Simulation summary

According to band alignment (HSE06, as a correction to r2SCAN), a (1-12) slab of GdYGaAlO<sub>6</sub> (P-1, #2) (against: GaN) has a ΔE<sub>c</sub> relative to GaN (HSE06) of 2.10 eV, a hole barrier height Φ<sub>h</sub> from GaN (HSE06) of 1.56 eV and a HSE06 limiting barrier height from GaN at the most stable surface of 1.56 eV.